Simulation summary

Q: What does r2SCAN+U give for Fe2AlVO6 [P1]?
A: The largest local moment is 3.85 μ_B, the J_s is 0.00 T and the energy by which FM order is favored over the best competing order is -31 meV per magnetic atom.

Q: What does r2SCAN+rVV10 give for Pb2ZrO5 (lead zirconium oxide) [P21/c]?
A: The enthalpy of formation is -2.1 eV/atom.

Task: estimate the r2SCAN+rVV10 result for MoSe [Pnma].
Answer: volume 17 A^3/atom

Q: What does r2SCAN give for CdNiO2 [R-3m]?
A: The enthalpy of formation is -1.1 eV/atom.

Task: estimate the r2SCAN result for Al4HfGeSb [Pmm2].
Answer: volume 21 A^3/atom

Task: estimate the r2SCAN result for CoRu34O2 [P-3m1].
Answer: modulus of rigidity 197.2 GPa and modulus of elasticity in tension 494 GPa

Task: estimate the r2SCAN+rVV10 result for Tm2GeTe4 [Pc].
Answer: volume 31 A^3/atom

Task: estimate the r2SCAN result for Zr6MnTe2 [P-62m].
Answer: enthalpy of formation -0.5 eV/atom

Task: estimate the r2SCAN result for Cs2NiO3 (cesium nickel oxide) [Cmce].
Answer: magnetic moment per atom 0.0 Bohr magnetons per atom

Q: What does r2SCAN give for CaZnSnN2 (calcium zinc tin nitride) [R-3m] (remark: the magnetic order is undecided)?
A: The magnetic moment per atom is 0.0 Bohr magnetons per atom.

Task: estimate the r2SCAN result for LaAlO3 [R-3].
Answer: magnetic moment per atom 0.0 Bohr magnetons per atom

Q: What does r2SCAN+U give for perovskite VCdO3 [Pnma]?
A: The bulk modulus K is 200 GPa.

Q: What does r2SCAN give for LiLa7Fe6C14 (lithium lanthanum iron carbide) [Amm2]?
A: The ρ_calc is 6.11 g cm⁻³, the energy relative to competing phases is 42 meV atom⁻¹, the cohesion energy is 6.05 eV/atom and the Fermi-level density of states is 0.25 per eV per atom.

Q: What does r2SCAN+rVV10 give for MgTaSbO6 [P3]?
A: The calculated E_g is 3.8 eV.

Task: estimate the r2SCAN result for the Mg-Mn-Al compound Mg2MnAl3 [R-3m].
Answer: modulus of rigidity 55 GPa and modulus of elasticity in tension 132 GPa

Q: What does r2SCAN+rVV10 give for AgCuF3 [Pnma]?
A: The largest local moment is 0.74 μ_B, the J_s is 0.00 T and the energy by which FM order is favored over the best competing order is -32.7 meV per magnetic atom.

Q: What does r2SCAN+rVV10 give for Bi2MnHfS6 (bismuth manganese hafnium sulfide) [Pbcn]?
A: The volume is 22 A^3/atom.

Q: What does the RPA on formation and cohesion (on r2SCAN's orbitals) give for delafossite CoCuO2 [R-3m] (remark: from ferromagnetic hcp Co)?
A: The RPA energy of formation ΔE_f is -1.05 eV/atom.

Q: What does r2SCAN+rVV10 give for Rb2CaMn4P4 (rubidium calcium manganese phosphide) [I4/mmm]?
A: The volume is 21 A^3/atom.

Q: What does r2SCAN give for the (11-21) surface of YFe3Co2 [P6/mmm]?
A: The workfunction is 3.9 eV.

Q: What does HSE06 give for zinc-blende CuI?
A: The calculated E_g is 2.7 eV.
Experiment gives CuI (F-43m) a band gap of 3.1 eV (zincblende).

Task: estimate the r2SCAN result for the (10-11) surface of Hf-Ti compound HfTi2 [P6/mmm].
Answer: surface energy γ 2.0 J m⁻²

Task: estimate the PBEsol+DMFT at 600 K, paramagnetic result for La3Mn2N6 (lanthanum manganese nitride) [I4/mmm] (double counting: following, bands: pbesol, kelvin: 600).
Answer: charge gap of the paramagnetic DMFT solution 0.0 eV, largest persistent on-site moment along one axis in the paramagnetic DMFT solution 2.14 μ_B and largest DMFT instantaneous on-site magnetic moment (z component) 2.67 μ_B

Task: estimate the diffusion Monte Carlo on cohesion (with LDA's fixed nodes, against r2SCAN) result for Mg2Zr5O12 (magnesium zirconium oxide) [P-1].
Answer: cohesive energy correction ΔE_coh from diffusion quantum Monte Carlo 0.00 eV/atom